We ran r2SCAN on the (11-20) facet of hexagonal Co<sub>4</sub>PtNi intermetallic (space group P6/mmm) (d<sub>slab</sub> = 4.0 Å) and found that its N(E) within ~0.2 eV of E<sub>F</sub> is 0.784 states/eV per atom, its spin polarisation of the electronic states near the Fermi level is -62.49 % and its max. atomic spin moment m<sub>s</sub> is 2.150 μ_B.